{"formula": "RhIr2", "sg": "P-3m1", "case": "dilute Cu solute", "xc": "r²SCAN", "ΔH_sol(Cu) [eV]": 0.38, "enthalpy of solution of Cu at saturation [eV]": 0.38, "Cu solute misfit volume ΔV [Å³]": -1.9, "solution enthalpy difference (at saturation minus from the element) [eV]": 0.00}
{"formula": "C7Hf8N8Ti8", "sg": "R-3m", "case": "dilute Cu solute", "xc": "GGA-PBEsol", "ΔH_sol(Cu) [eV]": 2.23, "enthalpy of solution of Cu at saturation [eV]": 2.23, "Cu solute misfit volume ΔV [Å³]": 9.6, "solution enthalpy difference (at saturation minus from the element) [eV]": 0.00}
{"formula": "HfZr2WC4", "sg": "P63mc", "case": "dilute Cu solute", "xc": "r²SCAN", "ΔH_sol(Cu) [eV]": 2.73, "enthalpy of solution of Cu at saturation [eV]": 2.73, "Cu solute misfit volume ΔV [Å³]": 10.8, "solution enthalpy difference (at saturation minus from the element) [eV]": 0.00}
{"formula": "W5Si3", "sg": "P4/nmm", "case": "dilute Cu solute", "xc": "r²SCAN", "ΔH_sol(Cu) [eV]": 0.75, "enthalpy of solution of Cu at saturation [eV]": 0.75, "Cu solute misfit volume ΔV [Å³]": -0.4}
{"formula": "C3HfTa2", "sg": "Immm", "case": "dilute Cu solute", "xc": "r²SCAN", "ΔH_sol(Cu) [eV]": 2.95, "enthalpy of solution of Cu at saturation [eV]": 2.95, "Cu solute misfit volume ΔV [Å³]": 8.5, "solution enthalpy difference (at saturation minus from the element) [eV]": 0.00}
{"formula": "Cr2Mo", "sg": "Fd-3m", "case": "dilute Cu solute", "xc": "r²SCAN", "ΔH_sol(Cu) [eV]": 0.18, "enthalpy of solution of Cu at saturation [eV]": 0.18, "Cu solute misfit volume ΔV [Å³]": -0.4, "solution enthalpy difference (at saturation minus from the element) [eV]": 0.00}
{"formula": "B3W2", "sg": "Pnma", "case": "dilute Cu solute", "xc": "r²SCAN", "ΔH_sol(Cu) [eV]": 2.37, "enthalpy of solution of Cu at saturation [eV]": 2.37, "Cu solute misfit volume ΔV [Å³]": -0.6, "solution enthalpy difference (at saturation minus from the element) [eV]": 0.00}
{"formula": "Zr4C3Bi", "sg": "P63/mmc", "case": "dilute Cu solute", "xc": "r²SCAN", "ΔH_sol(Cu) [eV]": -0.46, "enthalpy of solution of Cu at saturation [eV]": -0.43, "Cu solute misfit volume ΔV [Å³]": -4.6, "solution enthalpy difference (at saturation minus from the element) [eV]": 0.03}
{"formula": "N4ScTi5", "sg": "C2/m", "case": "dilute Cu solute", "xc": "r²SCAN", "ΔH_sol(Cu) [eV]": 2.81, "enthalpy of solution of Cu at saturation [eV]": 2.88, "Cu solute misfit volume ΔV [Å³]": 0.0, "solution enthalpy difference (at saturation minus from the element) [eV]": 0.07}
{"formula": "B4Ti3", "sg": "Immm", "case": "dilute Cu solute", "xc": "r²SCAN", "ΔH_sol(Cu) [eV]": 1.95, "enthalpy of solution of Cu at saturation [eV]": 2.07, "Cu solute misfit volume ΔV [Å³]": 9.0, "solution enthalpy difference (at saturation minus from the element) [eV]": 0.12}
{"formula": "AsCoTi", "sg": "Pnma", "case": "dilute Cu solute", "xc": "r²SCAN", "ΔH_sol(Cu) [eV]": 0.70, "enthalpy of solution of Cu at saturation [eV]": 0.70, "Cu solute misfit volume ΔV [Å³]": 3.0, "solution enthalpy difference (at saturation minus from the element) [eV]": 0.00}
{"formula": "C3NTa4", "sg": "P6_3/mmc", "case": "dilute Cu solute", "xc": "r²SCAN", "ΔH_sol(Cu) [eV]": 2.04, "enthalpy of solution of Cu at saturation [eV]": 2.04, "Cu solute misfit volume ΔV [Å³]": -1.0, "solution enthalpy difference (at saturation minus from the element) [eV]": 0.00}